Computed values

PBEsol gives V5W3Sn (Imm2) a mean density of states in a window of roughly ±0.4 eV centred on E<sub>F</sub> of 0.986 states/eV per atom and an E<sub>mix</sub> (ref. V<sub>8</sub>Sn and W<sub>8</sub>Sn, both I4/mmm) of 1.822 meV atom⁻¹.

r2SCAN+SOC predicts that tetragonal NbZnGa (P4/nmm) has a ΔH<sub>f</sub> of -0.3 eV per atom.

PBEsol predicts that rhombohedral Ta<sub>7</sub>Ir<sub>6</sub> (R-3m) (remark: without LO-TO splitting) has a highest-frequency Γ mode without LO–TO splitting of 264 1/cm.

PBEsol gives the (010) surface plane of monoclinic Au<sub>6</sub>Ag<sub>5</sub>Ge (C2/m) (thickness t = 4.3 Å) a WF of 4.7 eV.

r2SCAN predicts that a Pd-for-Pt substitution (Pd<sub>Pt</sub>) (next to 6 Al and 3 Zr) in hexagonal ZrPtAl (P-62c) (site fraction 1/12) has an a of 7.095 Å, a length of lattice vector c of 7.318 Å, a mean dopant–neighbour distance over the 9 closest atoms of 2.685 Å and a relative change in volume per atom of -0.044 %.

optPBE-vdW predicts that Mn substituting for Cd (site 1 of 3) in Mg2Cd3Te5 (Cm) (1 in 9) has a cell spin magnetic moment of 5.002 μ_B and a largest local magnetic moment (spin contribution) of 4.210 μ_B.

PET-OMat-S (machine-learned potential) predicts that monoclinic Zn4Hg4SeSTe6 (Cm) has a Voigt–Reuss–Hill shear modulus of 16.24 GPa, an E<sub>Hill</sub> of 42.90 GPa, a highest phonon frequency at q = 0 for the cell used in the calculation of 239.5 1/cm, an E<sub>mix</sub> (ref. Zn<sub>2</sub>Hg<sub>2</sub>SeTe<sub>3</sub> and Zn<sub>2</sub>Hg<sub>2</sub>STe<sub>3</sub>, both P3m1) of -0.427 meV atom⁻¹, a polycrystalline Poisson's ratio ν (Hill average) of 0.321 and a longitudinal sound velocity v<sub>l</sub> (polycrystalline) of 3.087 km s⁻¹.

HSE06 gives a neutral vacancy on the Nb sublattice (V<sub>Nb</sub>) in rhombohedral Ta<sub>5</sub>NbN<sub>3</sub> (R3) (vs. pure elements, 36 atoms/cell) (remark: doubtful: it includes the strain energy of another functional's geometry) a formation energy E<sub>f</sub> of 2.3 eV.